Computed values

Kr (space group P63/mmc), at 4 GPa / HSE06+BSE / binding energy of the first direct exciton: 0.962 eV / energy of the first bright exciton: 8.055 eV / n at 589 nm including e–h interaction: 1.679 [experimental value: Kr (solid, Fm-3m) at ambient pressure: exciton binding energy = 1.5 eV (single crystal, n=1 Frenkel exciton), refractive index = 1.367 (at 589 nm, 67 K)]